Computed values

MnCa2Ge2 (C2/m) by r2SCAN -> magnetization M 0.0 Bohr magnetons per atom
BiSn2Ca8 (C2/m) by r2SCAN -> magnetization M 0.0 Bohr magnetons per atom
UPtKS3 (Cmcm) by r2SCAN -> magnetization M 0.0 Bohr magnetons per atom
Cd2CuAgF8 (P-1) by r2SCAN+U -> magnetization M 0.0 Bohr magnetons per atom
Cs2MnZrS4 (Fddd) by r2SCAN+rVV10 -> magnetization M 0.0 Bohr magnetons per atom
Tc2FeBa3O9 (P-3m1) by r2SCAN+U -> magnetization M 0.0 Bohr magnetons per atom
NiMnBaP2 (I-4m2) by r2SCAN -> magnetization M 0.6 Bohr magnetons per atom
AgTcF5 (C2/c) by r2SCAN -> magnetization M 0.0 Bohr magnetons per atom
ZrMn2Tl2Se4 (C2/m) by r2SCAN -> magnetization M 0.0 Bohr magnetons per atom
Fe3Ti (Cmcm) by r2SCAN -> magnetization M 1.4 Bohr magnetons per atom
Na2GaCrF8 (Cmmm) by r2SCAN+U -> magnetization M 0.2 Bohr magnetons per atom
Gd2NF3 (C2/m) by r2SCAN -> magnetization M 0.0 Bohr magnetons per atom
NiZnHgF6 (P-31c) by r2SCAN+U -> magnetization M 0.0 Bohr magnetons per atom
CsGaUBr6 (P-31c) by r2SCAN+U -> magnetization M 0.2 Bohr magnetons per atom
CoRb2F5 (Pmmm) by r2SCAN+U -> magnetization M 0.0 Bohr magnetons per atom
MoVLiF6 (P-31c) by r2SCAN+U -> magnetization M 0.7 Bohr magnetons per atom
LiCeZnAs2 (P3m1) by r2SCAN -> magnetization M 0.0 Bohr magnetons per atom
Ga6MnHf2 (C2/m) by r2SCAN -> magnetization M 0.3 Bohr magnetons per atom
ordered CrSeBr0.5Cl0.5 (Pmm2) by r2SCAN+rVV10 -> magnetization M 1.0 Bohr magnetons per atom
Cr2Tl2GeTe6 (C2/m) by r2SCAN+rVV10 -> magnetization M 0.0 Bohr magnetons per atom
Zn5ZrLa4 (P4/mmm) by r2SCAN -> magnetization M 0.0 Bohr magnetons per atom
CoCeLi2H8 (P-3m1) by r2SCAN -> magnetization M 0.1 Bohr magnetons per atom
Ba2YMn3O7 (Pmmm) by r2SCAN+U -> magnetization M 0.0 Bohr magnetons per atom
VPbNa2Cl8 (P2/m) by r2SCAN+U+rVV10 -> magnetization M 0.0 Bohr magnetons per atom